First-principles data

[LDA on r2SCAN+rVV10 geometries] a shorted capacitor of wurtzite Al0.67Sc0.33N (0001) between Ti-ended TiN(111) electrodes, 8 cation planes thick, ordered alloy with zigzag chains of the rarer cation, rock-salt TiN strained to fit the film, abrupt single-domain model, with 1/3 N removed and 1/3 O added for each outermost cation at its top interface (remark: not checked against measurements; the electrode is strained by up to 5.6%; a band edge may be pinned at the Fermi level; such voltages were far off in lab checks, mostly with the wrong sign): built-in bias V_bi (TE minus BE electron barrier, D = 0) = -0.52 V
[HSE06] wurtzite aluminum nitride, substitutional Sr on the Al site, charge +1, spin 1, about Cs symmetry, nucleus: Al with 4 N at 1.85 to 1.90 Å, 1.9 Å from the atom with the most spin, mean of 4 alike (remark: the isotropic part lacks core polarization): ²⁷Al principal hyperfine constant A_ii (smallest in magnitude) = -12.4 MHz, intermediate-magnitude principal value of the ²⁷Al hyperfine tensor = -13.5 MHz, largest-magnitude principal value of the ²⁷Al hyperfine tensor = -13.7 MHz
[HSE06] quartz (silica) (P3₂21, trigonal), Hf–S defect pair (Hf_Si–S_O), charge +1, spin 1/2, about C1 symmetry, nucleus: O with 1 Si at 1.61 Å and 1 Hf at 1.89 Å, 2.9 Å from the atom with the most spin: ¹⁷O hyperfine coupling (A_xx + A_yy + A_zz)/3 = -4.06 MHz, anisotropic part b of the ¹⁷O hyperfine interaction (A∥ = a_iso + 2b) = -2.92 MHz, eQV_zz/h at the ¹⁷O nucleus = -2.91 MHz, electric field gradient asymmetry parameter = 0.20, spin density integrated over the atom's Voronoi cell = 0.018 electrons, site-projected net spin of s character (PAW sphere) = 0.001 electrons
[r2SCAN+rVV10] bare Ru(0001) surface, band of the antisymmetric Mo-Cl stretch of Cl bonded to Mo and Ru (one mode per cell) at the reacting site after the step MoCl3* → MoCl2* + Cl* (earlier: MoCl5 dissociates at its bond to Cl, then the fragment gives Cl to the face), 1.0 nm² cell (remark: not checked against measurements; other bonds also changed, which the equation doesn't show; the product may have lower forms): integrated IR absorption intensity per cell, polarised along the surface normal = 0.1 km/mol
[HSE06] GaAl₃P₄ (P-43m, cubic), substitutional Ni on the Ga site, an ordered alloy (remark: this method missed its lab check): highest stable charge state = 0.00 e
[ωB97M-V/SMD//B3LYP-D4] cleavage of the Si–N bond of the silicon nitride cluster model Si(NH₂)₃-NH₂ by HF in aqueous solution, 1 further explicit water, etchant at 1 mol/L, associative path (remark: this method missed its lab check): E_elec(RC) rel. to isolated reactants = -46.0 kJ mol⁻¹, electronic energy of transition state 1 (silicon–fluorine bond formation) referenced to the infinitely separated reactants = -32.6 kJ mol⁻¹, electronic energy of the first intermediate (adduct) relative to the separated reactants = -106.6 kJ mol⁻¹, INT2 (adduct) electronic energy relative to infinitely separated reactants = -106.6 kJ mol⁻¹, relative electronic energy of TS2 (Si-N scission, separated reactants as zero) = -78.0 kJ mol⁻¹, product complex (PC) electronic energy relative to infinitely separated reactants = -151.9 kJ mol⁻¹
[r2SCAN+rVV10] pristine (001) facet of m-HfO₂, surface O atom (bonded to 2 Hf; level with the adsorbate-free surface's top heavy atom) beside intact adsorbed B2H6, coverage 0.95 per nm² (remark: the surface is metastable, as it has a lower form; at best metastable, as a reacted form is lower; a bond of the surface opens): shortest O–Hf bond = 1.95 Å, largest bond length d(O–Hf) = 2.04 Å
[HSE06] stibnite antimony trisulfide, Co in an interstitial position, with the pure elements as reservoirs (remark: a lower state may be missing; a hybrid suits this metal reservoir poorly; not checked against measurements): midgap formation energy = -0.49 eV, q minimizing the formation energy E_f(q) at E_F = E_g/2 above the VBM = 2 e, defect formation energy at the valence band maximum (q = +2) = -2.33 eV, defect formation energy at the valence band maximum (q = 0) = -0.03 eV
[rev-vdW-DF2] cyclo-CCCHCHCH adsorbed on Ir(100): sum of net atomic Bader charges over the adsorbate = -0.41 e, work function change upon adsorption at one adsorbate per 1.19 nm² = -0.71 eV, highest-frequency harmonic mode of the adsorbate = 3119 1/cm
[r2SCAN with semicore states] a-InGaZnO (In:Ga:Zn = 2:1:2), In atom (bonded to 4 O at 2.00 to 2.10 Å) (the higher in coupling of 2 such), defect-free, quenched sample 6 (remark: such values missed their lab check, which had only other elements; a learned potential made the glass): indium-115 quadrupolar coupling C_Q = 274 MHz
[HISS + one-dimensional multiphonon theory with HSE06 coupling] rutile tin dioxide (P4₂/mnm, tetragonal), substitutional Ag on the Sn site, net spin 1 μB at charge 0 and 2 μB at charge -1 (remark: such values missed their lab check badly, and real capture can be far faster): direct multiphonon electron capture cross-section at 300 K, charge state 0 = 1.8e-20 cm²
[r2SCAN+rVV10] amorphous Si2N2O with 1.7 NH2, 3.4 OH and 3.4 NH per nm², etch step (*O)SiF3 + H2O(g) → *OH + SiF3(OH)(g) (H2O breaking the last Si-O back bond; once the site has reacted with 2 HF; the site also has a dative bond to *NH2), at the Si that starts bonded to F at 1.64, F at 1.64, F at 1.67, N at 1.74 and O at 1.77 Å, whose 1.77 Å bond breaks, 1.18 nm² cell (remark: one patch of a glass that a learned potential made; one site of one small amorphous model; the reference surface relaxed to a lower form; the surface is metastable, as it has a lower form): ZPE correction to the reactant adsorption energy = 0.09 eV
[PBEsol on HSE06 geometries] theta-alumina, N–Si defect pair (N_O–Si_Al), charge +1, spin 1/2, on the Al site with 4 O at a mean 1.77 Å and the O site with 3 Al at a mean 1.79 Å, about C1 symmetry, nucleus: O with 3 Al at 1.77 to 1.88 Å, 2.58 Å from the atom with the most spin: ¹⁷O hyperfine coupling (A_xx + A_yy + A_zz)/3 = -17.9 MHz, anisotropic part b of the ¹⁷O hyperfine interaction (A∥ = a_iso + 2b) = -15.9 MHz, eQV_zz/h at the ¹⁷O nucleus = 2.08 MHz, spin density integrated over the atom's Voronoi cell = 0.096 electrons
[r2SCAN+rVV10] bixbyite Y₂O₃(111) with a bridging hydroxyl coverage of 3.1 OH/nm², reaction O-H* + YCp3 → O-Y(C5H5)2* + CpH (first ligand exchange), 1.94 nm² cell (remark: this method missed its lab check on barriers; a higher saddle may lie on the way): ΔE‡ (from the adsorbed state) = 0.80 eV, E_TS − E(separated reactants) = -0.80 eV, activation energy of the reverse reaction starting from the adsorbed products = 0.38 eV, energetic span δE, max(E_j − E_i) with state j after state i, desorption included = 0.88 eV
[LAK on r2SCAN geometries] MgZnO₂ (Pmc2₁) with H replacing 1.56% of the O atoms, a dopant density of 6.6×10²⁰ cm⁻³, ordered alloy, periodic array of neutral dopants, site beside 2 Mg and 2 Zn, at the undoped r2SCAN lattice, site symmetry m, no spin-orbit coupling (remark: not checked against measurements; another form is close in energy, and other methods may prefer it): ΔE on doping of the lowest split VBM level = -0.056 eV, share of the valence-band-edge spectral weight in the lowest split level = 28 %, valence band edge shift due to doping (second split component from the bottom) = 0.013 eV, Bloch spectral weight of the second level of the split VBM in order of increasing energy = 61 %
[r2SCAN+rVV10] P21/c monoclinic phase of ZrO₂ with Nd dopants at 6.25% of cation sites and charge-neutralizing O vacancies at 1.56% of sites, clamped to the polar phase's (111) plane at +2% biaxial strain, in its own lowest orientation, one quasi-random Zr30Nd2O63 cell: average Bader charge of Nd = 2.19 e, average Bader charge of Zr = 2.67 e, average Bader charge of O = -1.34 e
[PBEsol on HSE06 geometries] wurtzite gallium nitride (P6₃mc, hexagonal), Li–Sn defect pair (Li_Ga–Sn_Ga), charge 0, spin 1/2, about C1 symmetry, nucleus: N with 3 Ga at 1.94 to 1.95 Å and 1 Li at 2.34 Å, with the most spin: ¹⁴N Fermi contact hyperfine constant = 15.4 MHz, ¹⁴N anisotropic hyperfine constant b (A∥ = a + 2b) = 23.8 MHz, quadrupolar coupling constant C_Q for nitrogen-14 = 1.95 MHz, spin density integrated over the atom's Voronoi cell = 0.519 electrons
[PBE0-D3(BJ)//ωB97X-D3(BJ)] intermediate in the gas-phase ligand-exchange reaction ScBr₃ + TiCl₄ → ScBr₂Cl + TiBrCl₃, singlet, with both the old and the new bonds (remark: not checked against measurements): H(298 K) − ΣH(free reactants, 298 K) = -78.6 kJ mol⁻¹
[r2SCAN on r2SCAN+rVV10 geometries] unsupported 6-cation-layer ZrO₂ (111) slab cleaved from the monoclinic P21/c phase, bare, doped with 2 Gd for Zr and 1 O vacancy per 49 Å² cell, dopants in the middle layers (remark: not checked against measurements): solution energy E_sol referenced to C-type Gd₂O₃ and monoclinic ZrO₂ = 0.637 eV per Gd, magnitude of the dopant-induced change in the vacuum potential step across the slab = 0.25 eV
[LAK on r2SCAN geometries] a-InGaZnO (In:Ga:Zn = 3:1:2), In atom (bonded to 6 O; to 5 O without the defect; 2.70 Å from the defect) at interstitial H (charge -1; as a hydroxyl; nearest metals Ga at 2.6 Å, In at 2.7 Å, In at 2.7 Å, Zn at 2.8 Å and Zn at 2.8 Å) (remark: such values missed their lab check, which had only other elements; a learned potential made the glass; metals trap two of the electrons, and in HSE06 such forms are almost never as stable as charge +1; includes a lasting rearrangement of the glass): indium-115 quadrupolar coupling C_Q = -157 MHz
[r2SCAN] cubic indium oxide, Al–Hf defect pair (Al_In–Hf_In), charge +1, on the In site with 6 O at 2.18 Å and the In site with 6 O at 2.13 to 2.23 Å: Bader charge of one O atom 3.0 Å from the defect center (lower value of the 2 types at that distance) = -1.38 e, q_Bader(O) for one atom 3.0 Å from the defect center (higher of 2 distinct values at this distance) = -1.32 e, O Bader charge (one atom, 3.6 Å from the defect center) = -1.28 e, average Bader charge of 2 O atoms 3.7 Å from the defect center = -1.29 e, In Bader charge (one atom, 3.8 Å from the defect center) = 1.92 e, Bader charge of one O atom 3.8 Å from the defect center (lower value of the 2 types at that distance) = -1.38 e
[LAK on r2SCAN geometries] a-InGaZnO (In:Ga:Zn = 1:3:6), O atom (bonded to 4 Zn; 3.98 Å from the defect) at interstitial H (charge -1; as a hydroxyl; nearest metals Ga at 2.3 Å, Zn at 2.3 Å, Zn at 2.6 Å, Zn at 2.7 Å and Zn at 2.8 Å) (remark: such values missed their lab check; a learned potential made the glass; metals trap two of the electrons, and in HSE06 such forms are almost never as stable as charge +1): nuclear quadrupole coupling constant C_Q of ¹⁷O = 1.52 MHz
[r2SCAN] NiSi2 (Fm-3m), Cr on Si's site (remark: not checked against measurements): solution energy of Cr relative to bulk Cr and bulk Si = -0.14 eV
[r2SCAN on r2SCAN+rVV10 geometries] 8-cation-layer CeO₂(110) slab (fluorite, Fm-3m) in vacuum, with 1 × (3 O replaced by 2 N) on each face per 42 Å² cell (remark: not checked against measurements): E_surf (mean of both faces, relative to the crystal and free NH3 and H2O at 0 K) = 3.25 J m⁻², energy relative to the bulk cubic (fluorite, Fm-3m) phase and free NH3 and H2O at 0 K = 1054.6 meV per cation, reaction energy ΔE of the bare slab with NH₃, giving off H₂O, per 3 O removed and 2 N incorporated (ΔE < 0 favourable) = 5.273 eV, magnitude of the vacuum-level offset between the two faces = 0.00 eV
[LDA] wurtzite AlN with Mg on 16.7% of the cation sites and Ti on 16.7% of the cation sites, (0001) film at -1% biaxial strain, one quasi-random Al32Mg8Ti8N48 cell, lowest unconstrained path found for polarization reversal in 48 formula units (remark: not checked against measurements): polarisation switching barrier = 72.9 meV per formula unit
[HSE06] an O vacancy near the interface of amorphous SiO2 on β-Ga2O3(-201), 1.3 Å into the amorphous SiO2 from interface 2, at a site bonded to 2 Si (remark: one site in one model; shallow levels aren't counted): favored defect charge state with the Fermi level at E_V of β-Ga₂O₃ = 2 e, ground-state charge q at the n-type limit (E_F = CBM) of β-Ga₂O₃ = 0.00 e
[LDA on r2SCAN+rVV10 geometries] freestanding (001)-oriented Hf₀.₅Zr₀.₅O₂ thin film 3 cation layers thick, cut from the ferroelectric orthorhombic Pca2_1 phase, polar axis c, Hf and Zr in alternate planes, with 1 × (OH⁻ added on the positive face and H⁺ added on the negative face) per 26 Å² cell (remark: not checked against measurements; the bare film is only metastable): total-energy change per pair of compensating surface charges, relative to the bare film, with H₂O consumed (negative if favored) = -3.740 eV
[HSE06-D3(BJ)//r2SCAN+rVV10] H-terminated Ge(110), reaction H* + H* → H2(g) (recombinative desorption) at two top atoms that face each other across a trough (Ge-H and Ge-H), 1.36 nm² cell (remark: not checked against measurements): reaction energy ΔE_r to the isolated products = 1.74 eV, energy of reaction to the adsorbed products (desorption not included) = 1.69 eV, desorption energy of the gaseous product = 0.05 eV
[r2SCAN+rVV10] fluorinated monoclinic ZrO2(-111), with 18.0 F per nm², ligand transfer F* + AlCl(CH3)2 → Cl* + AlF(CH3)2, which hands Cl to a top Zr atom (originally bonded to 5 F and 3 O; already with 1 Cl in place of as many F), 1.33 nm² cell (remark: not checked against measurements; the ligand ends on another atom; the starting surface has a lower form; the surface is metastable, as it has a lower form): E(separated products) − E(most strongly bound state found) = 1.96 eV
[LAK on r2SCAN geometries] amorphous Ga-Zn-O with Ga:Zn = 1:5, O atom (bonded to 1 Ga and 3 Zn; 3.61 Å from the defect) at an O vacancy holding two H (charge +2; as one H on metal and a hydroxyl; the missing O was bonded to 1 Ga and 3 Zn; nearest metals Ga at 1.7 Å, Zn at 2.1 Å, Zn at 2.1 Å, Zn at 2.3 Å and Zn at 3.4 Å) (remark: such values missed their lab check; a learned potential made the glass): nuclear quadrupole coupling constant C_Q of ¹⁷O = 1.52 MHz
[r2SCAN on HSE06 geometries] 4H-SiC (P63mc), Si on C's site next to vanadium (V, which isn't a vacancy) on Si's site, 4H polytype, charge -1, spin 1, on the quasi-cubic site of C and the quasi-cubic site of Si, about C3v symmetry, nucleus: C with 3 Si at 1.83 to 1.84 Å and 1 V at 2.00 Å, 2.0 Å from the atom with the most spin, mean of 3 alike (remark: in a test radical the isotropic part was over 25% off the all-electron value): A_iso(¹³C) = -7.84 MHz, dipolar part of the ¹³C hyperfine interaction, (A∥ − A_iso)/2 = 1.65 MHz
[r2SCAN+rVV10] perovskite SrTiO3 with 1 Ba for Sr and 1 Zr for Ti in 8 formula units, one quasi-random cell, stress-free, space group R3 (remark: not checked against measurements): average distance from Zr to its bonded neighbors = 2.061 Å, shortest Zr–ligand distance = 2.052 Å, ECoN(Zr) = 6, maximum displacement d_max of Zr from its ideal site = 0.03 Å, maximum displacement d_max of O from its ideal site = 0.28 Å